Q: What does LDA give for W3MoSe8 (Pmm2, #25) (remark: doubtful)?
A: The mean electron mass is 0.70 electron masses.

Q: What does GLLB-SC give for GeTiO3 (P4mm, #99) (remark: doubtful)?
A: The mean electron mass is 1.39 electron masses.

Task: estimate the PBE result for a free-standing 2D crystal of PbSnO2 (+2% in-plane uniaxial strain perpendicular to the shortest lattice vector).
Answer: mean electron mass 0.48 electron masses

Task: estimate the r2SCAN result for ScTlS2 (P63/mmc) (remark: doubtful).
Answer: mean electron mass 1.28 electron masses

Task: estimate the rev-vdW-DF2 result for Li7TaO6 (R3, #146) (remark: doubtful).
Answer: mean electron mass 2.52 electron masses

Q: What does PBE+rVV10L give for NaNbSeS (P-6m2) (-1.5% uniaxial strain along [0001])?
A: The mean electron mass is 0.54 electron masses.

Task: estimate the r2SCAN result for Sc2MnGeTe5 (P3m1, #156).
Answer: mean electron mass 0.56 electron masses

Task: estimate the BLYP result for Na4Br3Cl (Pm-3m, #221).
Answer: mean electron mass 0.36 electron masses